DFT results

VFeRuZn (F-43m) | r²SCAN | magnetic moment per atom 0.00 μB/atom
NbNiO₄ (I4₁md) | r2SCAN+U | magnetic moment per atom 0.17 μB/atom
La6Zn5 (Immm) | r²SCAN | magnetic moment per atom 0.00 μB/atom
TiCo6P4 (P-6m2) | r²SCAN | magnetic moment per atom 0.36 μB/atom
AcCuIrO5 (P-1) | r²SCAN | magnetic moment per atom 0.00 μB/atom
HgNpO₈Te₂ (C2/m) | r2SCAN+rVV10 | magnetic moment per atom 0.00 μB/atom
CoCsF₆Rh (Imma) | r2SCAN+U | magnetic moment per atom 0.00 μB/atom
Br₇Cu₂Rb₃ (Ccce) | r2SCAN+U+rVV10 | magnetic moment per atom 0.00 μB/atom